According to DD-r2SCANH with spin-orbit coupling, monoclinic LaSeS (space group P2_1/c) has a computed band gap of 0.43 eV.
According to r2SCANh, monoclinic Cs2Hf4O9 (space group P2_1/m) has a computed band gap of 5.32 eV.